Computed values

HSE06 run on Hg2SnSiP4 (space group I-4) finished: calculated band-gap energy = 1.20 eV
r²SCAN run on thallium fluoride Tl3F5 (space group Pnma) finished: magnetic moment per atom = 0.00 μB per atom
r²SCAN run on TiMnFe4 (space group F-43m), (210) surface finished: surface energy γ = 2.40 J m⁻²
r²SCAN run on tantalum selenide TaSe4 (space group P4/mcc) finished: compression modulus = 55 GPa
r2SCAN+rVV10 run on stibnite-type BiSbSe3 finished: atomic volume = 28.0 Å^3/atom
r²SCAN run on intermetallic InSn4Bi (space group C2/m) finished: density = 7.79 g/cc, E_hull (compound itself excluded from the hull) = 219 meV/atom, E_coh per atom = 2.76 eV per atom, N(E_F) = 0.48 per eV per atom
HSE06+D3 run on Sn8(CNTe)(SCN)7F8 (space group Cm) finished: formation enthalpy = -0.54 eV per atom
r²SCAN run on CaF2-type CoSi2 (111) surface, spin-restricted finished: surface energy γ = 1.68 J m⁻²
r2SCAN+rVV10 run on platinum telluride PtTe5 (space group P2/m) finished: magnetic moment per atom = 0.00 μB per atom
HSE06 run on Cu2HgSiSeS3 (space group Cm) finished: calculated direct gap E_g^dir = 1.39 eV
r²SCAN run on intermetallic MoNi5 (space group C2/m) finished: compression modulus = 243 GPa
HSE06 run on Mg3CdS4 (space group P-43m) finished: formation enthalpy = -1.37 eV per atom
r2SCAN+rVV10 run on Ta8Ru (space group R-3), (11-20) surface finished: surface energy γ = 3.27 J m⁻²
r2SCAN+rVV10 run on copper aluminum bismuth phosphide CuAl31Bi16P16 (space group C2) finished: magnetic moment per atom = 0.00 μB per atom
r²SCAN run on Ti2CN (space group P4/mmm), dilute Pd impurity finished: enthalpy of solution of Pd = 3.53 eV, E_sol(Pd) at the solubility limit = 4.04 eV, relaxation volume of the Pd solute = 14.7 Å³
r²SCAN run on copper cadmium zinc oxide CuCd24Zn7O32 (space group Cm) finished: shear modulus μ = 20 GPa, modulus of elasticity = 57 GPa
r²SCAN run on intermetallic Co8Sn (space group I4/mmm) finished: lowest E_f (antisite pair) = 0.48 eV
r2SCAN+rVV10 run on CrB-type ZrNi finished: compression modulus = 151 GPa
r2SCAN+rVV10 run on La3Zn11 (space group Immm), (013) surface finished: work function φ = 3.12 eV
r2SCAN+rVV10 run on stannite Cu2HgSnSe4 finished: formation enthalpy = -0.32 eV per atom
r²SCAN run on RbYP2O7 (space group P21/c), (100) surface finished: surface energy γ = 0.65 J m⁻²
r2SCAN+rVV10 run on L12 NbZn3 finished: density = 8.17 g/cc, E_hull (compound itself excluded from the hull) = -21 meV/atom, E_coh per atom = 3.16 eV per atom, N(E_F) = 0.32 per eV per atom
HSE06 run on VBr3 (space group R-3) finished: calculated direct gap E_g^dir = 2.52 eV
r²SCAN run on Mg5SeS4 (space group R-3m) finished: average electron effective mass = 0.35 m_e